DFT results

r²SCAN predicts that the cubic perovskite SrNbO3(210) surface in Pm-3m (NbO2-terminated, with SrO beneath and, on the other side, SrO-terminated, with NbO2 beneath) has an averaged surface energy E_surf of 1.41 J/m² and an average isotropic surface stress (positive = tensile) of 0.1 N/m.
r²SCAN predicts that the (001) surface of Ag2Te4O11 in P-1 (ending in Ag over half a plane of Te and O, from the bulk band edges) has a valence band maximum below the vacuum level of 4.99 eV.
HSE predicts that the (112) surface of Cu4HfTe4 in I-42m (ending in Hf over Te, from the bulk band edges) has a valence band maximum below the vacuum level of 4.19 eV.
r2SCAN+rVV10 with HSE06 band edges predicts that Te vacancy in CdZnTe2 in P3m1 (site 1b at 1/3 2/3 0.85) (remark: further charges may be stable) has a photoluminescence linewidth at 300 K for recombination of a valence-band hole with the defect in charge state -2 of 0.28 eV.
r2SCAN+rVV10 gives the (110) surface of Ag2In2TeSe3 in C2 (ending in Ag over Se, from the bulk band edges) a conduction band minimum below the vacuum level of 5.15 eV.
r²SCAN predicts that a Vac_Ca^{0} center in Ca1 O6 Sr5 in C2/m (Ca-rich) has a defect formation energy (no ionic relaxation) of 9.96 eV and a change in total magnetization of 2 μ_B.
r2SCAN with HSE06 band edges gives a Ge_Se center in Al2 Ge1 Se1 in I-42d (remark: further charges may be stable) a no-phonon line energy for hole trapping by the defect in charge state -2 of 1.08 eV, a lattice relaxation energy for hole capture by the -2 charge state of 0.16 eV, a mean energy of the phonons coupled to hole capture by a centre of charge -2 of 32 meV, a lower bound on the electron–phonon coupling strength (Huang–Rhys S) for hole capture at defect charge -2 of 5.1, a classical activation energy for non-radiative capture of a hole by the defect with charge -2 of 1.31 eV and a vertical emission energy for radiative hole capture by the -2 state of 0.92 eV.
r2SCAN+rVV10 with HSE06 band edges gives a F_Te center in Mg2 Se1 Te1 in I-42d an ε(+/0) − Ev of 2.46 eV, an Ec − ε(+/0) of 0.81 eV, an ε(0/-) − Ev of 2.62 eV and an Ec − ε(0/-) of 0.65 eV.